P₁₀Zn₇ (Fdd2, #43), free holes by HSE06 + SOC => thermopower S with 1e+18 carriers/cm³ at 600 K 676 uV/K, thermopower S with 1e+19 carriers/cm³ at 600 K 478 uV/K, thermopower S with 1e+20 carriers/cm³ at 600 K 285 uV/K, thermopower S with 1e+21 carriers/cm³ at 600 K 121 uV/K
CuC₃N₃H₄Br (P-1, #2), free holes by r²SCAN + SOC (remark: The holes are so heavy that they may hop rather than move in bands, which the calculation assumes) => thermopower S with 1e+18 carriers/cm³ at 600 K 821 uV/K, thermopower S with 1e+19 carriers/cm³ at 600 K 622 uV/K, thermopower S with 1e+20 carriers/cm³ at 600 K 424 uV/K, thermopower S with 1e+21 carriers/cm³ at 600 K 226 uV/K
Ba₄Cl₆O (P6₃mc, #186), electrons in the conduction band by r²SCAN + SOC => thermopower S with 1e+18 carriers/cm³ at 600 K -657 uV/K, thermopower S with 1e+19 carriers/cm³ at 600 K -460 uV/K, thermopower S with 1e+20 carriers/cm³ at 600 K -276 uV/K, thermopower S with 1e+21 carriers/cm³ at 600 K -126 uV/K
InS₃Sc (P2₁/m, #11), electrons in the conduction band by r²SCAN + SOC => thermopower S with 1e+18 carriers/cm³ at 600 K -694 uV/K, thermopower S with 1e+19 carriers/cm³ at 600 K -496 uV/K, thermopower S with 1e+20 carriers/cm³ at 600 K -302 uV/K, thermopower S with 1e+21 carriers/cm³ at 600 K -128 uV/K
Bi₂INdO₄ (P4/mmm, #123), free holes by r²SCAN + SOC => thermopower S with 1e+18 carriers/cm³ at 600 K 690 uV/K, thermopower S with 1e+19 carriers/cm³ at 600 K 492 uV/K, thermopower S with 1e+20 carriers/cm³ at 600 K 295 uV/K, thermopower S with 1e+21 carriers/cm³ at 600 K 114 uV/K
InGeTe3 (P-31m), holes by r²SCAN + SOC (remark: The undoped crystal's own electrons and holes change the coefficient by 10 μV/K or more up to 10¹⁸ per cm³ at 600 K and up to 10¹⁹ at 900 K, and the second set's often at heavier doping and lower temperature too. Those values, of which some even have their sign reversed, hang on the gap, and on giving electrons and holes the same relaxation time. r2SCAN usually makes a gap too narrow. HSE06 gives these bands a gap of 0.78 eV) => thermopower S with 1e+18 carriers/cm³ at 600 K 476 uV/K, thermopower S with 1e+19 carriers/cm³ at 600 K 351 uV/K, thermopower S with 1e+20 carriers/cm³ at 600 K 208 uV/K, thermopower S with 1e+21 carriers/cm³ at 600 K 106 uV/K
Ag2MgSnS4 (I-4), holes by r²SCAN + SOC (remark: The undoped crystal's own electrons and holes change the coefficient by 10 μV/K or more up to 10¹⁸ per cm³ at 900 K, and the second set's often at heavier doping and lower temperature too. Those values hang on the gap, and on giving electrons and holes the same relaxation time. r2SCAN usually makes a gap too narrow. HSE06 gives these bands a gap of 1.94 eV) => thermopower S with 1e+18 carriers/cm³ at 600 K 703 uV/K, thermopower S with 1e+19 carriers/cm³ at 600 K 506 uV/K, thermopower S with 1e+20 carriers/cm³ at 600 K 314 uV/K, thermopower S with 1e+21 carriers/cm³ at 600 K 151 uV/K
AsPRu (Pmn2₁, #31), electrons in the conduction band by r²SCAN + SOC (remark: The undoped crystal's own electrons and holes change the coefficient by 10 μV/K or more up to 10¹⁸ per cm³ at 600 K and up to 10¹⁹ at 900 K, and the second set's often at heavier doping and lower temperature too. Those values, of which some even have their sign reversed, hang on the gap, and on giving electrons and holes the same relaxation time. r2SCAN usually makes a gap too narrow. HSE06 gives these bands a gap of 0.98 eV) => thermopower S with 1e+18 carriers/cm³ at 600 K -420 uV/K, thermopower S with 1e+19 carriers/cm³ at 600 K -427 uV/K, thermopower S with 1e+20 carriers/cm³ at 600 K -238 uV/K, thermopower S with 1e+21 carriers/cm³ at 600 K -91 uV/K
AlGa₃P₄ (I-42m, #121), free holes by r²SCAN + SOC => thermopower S with 1e+18 carriers/cm³ at 600 K 640 uV/K, thermopower S with 1e+19 carriers/cm³ at 600 K 442 uV/K, thermopower S with 1e+20 carriers/cm³ at 600 K 250 uV/K, thermopower S with 1e+21 carriers/cm³ at 600 K 89 uV/K
sodalite-type Al₆Ca₄O₁₃, free holes by r²SCAN + SOC (remark: The holes are so heavy that they may hop rather than move in bands, which the calculation assumes) => thermopower S with 1e+18 carriers/cm³ at 600 K 918 uV/K, thermopower S with 1e+19 carriers/cm³ at 600 K 720 uV/K, thermopower S with 1e+20 carriers/cm³ at 600 K 522 uV/K, thermopower S with 1e+21 carriers/cm³ at 600 K 327 uV/K
CdSnAsP (Cc), electrons by HSE06 + SOC => thermopower S with 1e+18 carriers/cm³ at 600 K -237 uV/K, thermopower S with 1e+19 carriers/cm³ at 600 K -92 uV/K
scheelite-type BaWO4 (I41/a), holes by HSE06 + SOC => thermopower S with 1e+18 carriers/cm³ at 600 K 826 uV/K, thermopower S with 1e+19 carriers/cm³ at 600 K 627 uV/K, thermopower S with 1e+20 carriers/cm³ at 600 K 430 uV/K, thermopower S with 1e+21 carriers/cm³ at 600 K 235 uV/K